* a-Ga-Zn-O (cation ratio Ga:Zn = 1:1), O atom (neighbours Ga at 1.84 Å (which has 4 O), Ga at 1.93 Å (5 O), Zn at 2.02 Å (4 O); 2.47 Å from the defect) at an O vacancy with one H 2.4 Å away (charge -1; as H on metal; the missing O was bonded to 1 Ga and 2 Zn; the metals nearest to the vacant site are Ga at 1.4 Å, Zn at 1.6 Å, Zn at 1.7 Å, Ga at 3.3 Å and Ga at 3.4 Å): r²SCAN (remark: not checked against measurements; a learned potential made the glass; metals trap two of the electrons; without the cell's charged background, about 0.2 eV higher per unit of positive charge; with the core hole its sign may differ) initial-state O 1s binding-energy shift (relative to its element's mean in the defect-free film) -0.72 eV, initial-state O 1s binding-energy shift (relative to the same atom without the defect) -1.04 eV
* a-Ga-Zn-O (cation ratio Ga:Zn = 1:5), O atom (bonded to 1 Ga and 3 Zn; 2.83 Å from the defect) at an O vacancy (charge 0; the missing O was bonded to 2 Ga and 1 Zn; nearest metals Ga at 1.5 Å, Ga at 1.5 Å, Zn at 2.1 Å, Zn at 3.0 Å and Zn at 3.4 Å): r²SCAN (remark: not checked against measurements; a learned potential made the glass; with the core hole its sign may differ) initial-state O 1s binding-energy shift (relative to its element's mean in the defect-free film) 0.56 eV, initial-state O 1s binding-energy shift (relative to the same atom without the defect) 0.13 eV
* amorphous In-Ga oxide (In:Ga = 3:1), O atom (bonded to 4 In; 3.02 Å from the defect) at an O vacancy with one H 3.2 Å away (charge -1; as H on metal; the missing O was bonded to 4 In; the metals nearest to the vacant site are In at 1.8 Å, In at 1.8 Å, In at 2.4 Å, In at 3.8 Å and In at 3.8 Å): r²SCAN (remark: not checked against measurements; a learned potential made the glass; metals trap two of the electrons, and in HSE06 such forms are almost never as stable as charge +1; without the cell's charged background, about 0.2 eV higher per unit of positive charge; with the core hole its sign may differ) initial-state O 1s binding-energy shift (relative to its element's mean in the defect-free film) 0.26 eV, initial-state O 1s binding-energy shift (relative to the same atom without the defect) -0.09 eV
* reduced-density amorphous InGaZnO$_{4}$ (ρ = 5.24 g cm⁻³), O atom (bonded to 2 In and 1 Zn; 2.90 Å from the defect) at an O vacancy with one H 2.5 Å away (charge -1; as H on metal; the missing O was bonded to 2 In and 2 Zn; the metals nearest to the vacant site are In at 1.7 Å, Zn at 1.8 Å, In at 2.1 Å, Zn at 2.3 Å and Ga at 3.4 Å): r²SCAN (remark: not checked against measurements; a learned potential made the glass; it may ionize in a larger cell; metals trap two of the electrons, and in HSE06 such forms are almost never as stable as charge +1; without the cell's charged background, about 0.2 eV higher per unit of positive charge; with the core hole its sign may differ) initial-state O 1s binding-energy shift (relative to its element's mean in the defect-free film) -0.21 eV, initial-state O 1s binding-energy shift (relative to the same atom without the defect) -0.03 eV
* a-In-Zn-O (cation ratio In:Zn = 1:5), O atom (bonded to 1 In and 3 Zn; 3.12 Å from the defect) at two interstitial H from a split H2 (charge 0; as one H on metal and a hydroxyl; the metals nearest to either H are Zn at 1.6 Å, Zn at 2.4 Å, Zn at 2.5 Å, In at 2.6 Å and In at 2.7 Å): r²SCAN (remark: not checked against measurements; a learned potential made the glass; includes a lasting rearrangement of the glass; with the core hole its sign may differ) initial-state O 1s binding-energy shift (relative to its element's mean in the defect-free film) -0.52 eV, initial-state O 1s binding-energy shift (relative to the same atom without the defect) -0.47 eV
* amorphous InGaZnO_x (In/Ga/Zn molar ratio 2/3/1), O atom (bonded to 3 In; 3.58 Å from the defect) at an O vacancy holding one H (charge -1; as H on metal; the missing O was bonded to 2 In and 1 Ga; nearest metals In at 1.6 Å, Ga at 2.4 Å, In at 2.4 Å, Ga at 2.8 Å and Zn at 3.1 Å): r²SCAN (remark: not checked against measurements; a learned potential made the glass; metals trap two of the electrons, and in HSE06 such forms are almost never as stable as charge +1; without the cell's charged background, about 0.2 eV higher per unit of positive charge; with the core hole its sign may differ) initial-state O 1s binding-energy shift (relative to its element's mean in the defect-free film) -0.59 eV, initial-state O 1s binding-energy shift (relative to the same atom without the defect) -0.20 eV
* amorphous InGaZnO_x (In/Ga/Zn molar ratio 1/1/2), O atom (bonded to 2 In and 1 Ga; 2.57 Å from the defect) at an O vacancy holding one H (charge -1; as H on metal; the missing O was bonded to 1 In, 1 Ga and 2 Zn; nearest metals In at 1.7 Å, Zn at 2.1 Å, Zn at 2.2 Å, Ga at 2.6 Å and Ga at 3.5 Å): r²SCAN (remark: not checked against measurements; a learned potential made the glass; metals trap two of the electrons, and in HSE06 such forms are almost never as stable as charge +1; without the cell's charged background, about 0.2 eV higher per unit of positive charge; with the core hole its sign may differ) initial-state O 1s binding-energy shift (relative to its element's mean in the defect-free film) -0.20 eV, initial-state O 1s binding-energy shift (relative to the same atom without the defect) -0.29 eV
* amorphous Ga2O3, O atom (bonded to 3 Ga; to 4 Ga without the defect; 2.61 Å from the defect) at interstitial H (charge -1; as H on metal; nearest metals Ga at 1.5 Å, Ga at 2.5 Å, Ga at 2.8 Å, Ga at 3.0 Å and Ga at 3.2 Å): r²SCAN (remark: not checked against measurements; a learned potential made the glass; usually not the lowest form at this charge; includes a lasting rearrangement of the glass; without the cell's charged background, about 0.2 eV higher per unit of positive charge; with the core hole its sign may differ) initial-state O 1s binding-energy shift (relative to its element's mean in the defect-free film) 0.41 eV, initial-state O 1s binding-energy shift (relative to the same atom without the defect) 0.20 eV
* a-In-Ga-O (cation ratio In:Ga = 2:1), O atom (bonded to 2 In and 1 Ga; to 2 In and 2 Ga without the defect; 2.80 Å from the defect) at an O vacancy (charge +2; the missing O was bonded to 3 Ga; nearest metals Ga at 2.2 Å, Ga at 2.5 Å, Ga at 2.6 Å, Ga at 2.8 Å and Ga at 3.1 Å): r²SCAN (remark: not checked against measurements; a learned potential made the glass; the structure isn't a minimum in HSE06; without the cell's charged background, about 0.2 eV higher per unit of positive charge; with the core hole its sign may differ) initial-state O 1s binding-energy shift (relative to its element's mean in the defect-free film) -0.04 eV, initial-state O 1s binding-energy shift (relative to the same atom without the defect) -0.23 eV
* a-In-Zn-O (cation ratio In:Zn = 1:2), O atom (bonded to 4 Zn; 3.14 Å from the defect) at an O vacancy with one H 3.9 Å away (charge -1; as H on metal; the missing O was bonded to 1 In and 3 Zn; the metals nearest to the vacant site are In at 1.7 Å, Zn at 1.8 Å, In at 2.4 Å, In at 2.5 Å and Zn at 3.2 Å): r²SCAN (remark: not checked against measurements; a learned potential made the glass; it may ionize in a larger cell; metals trap two of the electrons, and in HSE06 such forms are almost never as stable as charge +1; includes a lasting rearrangement of the glass; without the cell's charged background, about 0.2 eV higher per unit of positive charge; with the core hole its sign may differ) initial-state O 1s binding-energy shift (relative to its element's mean in the defect-free film) -0.13 eV, initial-state O 1s binding-energy shift (relative to the same atom without the defect) 0.05 eV
* amorphous InGaZnO_x (In/Ga/Zn molar ratio 1/2/1), O atom (bonded to 1 In, 1 Ga and 1 Zn; 2.19 Å from the defect) at interstitial H (charge +1; as a hydroxyl; nearest metals Ga at 2.5 Å, Ga at 2.5 Å, Zn at 2.9 Å, In at 3.0 Å and In at 3.9 Å): r²SCAN (remark: not checked against measurements; a learned potential made the glass; without the cell's charged background, about 0.2 eV higher per unit of positive charge; with the core hole its sign may differ) initial-state O 1s binding-energy shift (relative to its element's mean in the defect-free film) 0.30 eV, initial-state O 1s binding-energy shift (relative to the same atom without the defect) 0.36 eV
* amorphous InGaZnO_x (In/Ga/Zn molar ratio 1/3/6), O atom (bonded to 1 In and 2 Zn; to 1 In and 3 Zn without the defect; 1.85 Å from the defect) at an O vacancy (charge +2; the missing O was bonded to 2 Ga and 1 Zn; nearest metals Ga at 1.8 Å, Zn at 1.9 Å, Ga at 2.7 Å, In at 3.1 Å and Zn at 3.1 Å): r²SCAN (remark: not checked against measurements; a learned potential made the glass; without the cell's charged background, about 0.2 eV higher per unit of positive charge; with the core hole its sign may differ) initial-state O 1s binding-energy shift (relative to its element's mean in the defect-free film) -0.74 eV, initial-state O 1s binding-energy shift (relative to the same atom without the defect) -0.15 eV
* a-In-Ga-O (cation ratio In:Ga = 1:2), O atom (bonded to 1 In and 2 Ga; 2.85 Å from the defect) at an O vacancy (charge +2; the missing O was bonded to 3 Ga; nearest metals Ga at 1.8 Å, Ga at 2.1 Å, Ga at 2.8 Å, In at 3.1 Å and Ga at 3.5 Å): r²SCAN (remark: not checked against measurements; a learned potential made the glass; without the cell's charged background, about 0.2 eV higher per unit of positive charge; with the core hole its sign may differ) initial-state O 1s binding-energy shift (relative to its element's mean in the defect-free film) 0.39 eV, initial-state O 1s binding-energy shift (relative to the same atom without the defect) -0.10 eV
* amorphous In-Ga-Zn oxide (In:Ga:Zn = 5:1:6), O atom (bonded to 2 In and 2 Zn; 2.77 Å from the defect) at interstitial H (charge +1; as a hydroxyl; nearest metals Ga at 2.6 Å, In at 2.7 Å, In at 2.8 Å, In at 2.9 Å and Zn at 3.3 Å): r²SCAN (remark: not checked against measurements; a learned potential made the glass; without the cell's charged background, about 0.2 eV higher per unit of positive charge; with the core hole its sign may differ) initial-state O 1s binding-energy shift (relative to its element's mean in the defect-free film) -0.26 eV, initial-state O 1s binding-energy shift (relative to the same atom without the defect) 0.07 eV
* a-In-Ga-O (cation ratio In:Ga = 1:5), O atom (neighbours Ga at 1.80 Å (which has 6 O), Ga at 1.82 Å (4 O)), defect-free, quenched sample 5: r²SCAN (remark: not checked against measurements; a learned potential made the glass) initial-state O 1s binding-energy shift (relative to its element's mean in the defect-free film) -0.67 eV
* amorphous InGaZnO_x (In/Ga/Zn molar ratio 1/4/1), O atom (bonded to 1 In and 2 Ga; 3.50 Å from the defect) at interstitial H (charge -1; as a hydroxyl; nearest metals Ga at 2.4 Å, Ga at 2.5 Å, In at 2.5 Å, Ga at 3.3 Å and Ga at 3.5 Å): r²SCAN (remark: not checked against measurements; a learned potential made the glass; the structure isn't a minimum in HSE06; metals trap two of the electrons, and in HSE06 such forms are almost never as stable as charge +1; includes a lasting rearrangement of the glass; without the cell's charged background, about 0.2 eV higher per unit of positive charge; with the core hole its sign may differ) initial-state O 1s binding-energy shift (relative to its element's mean in the defect-free film) 0.29 eV, initial-state O 1s binding-energy shift (relative to the same atom without the defect) 0.14 eV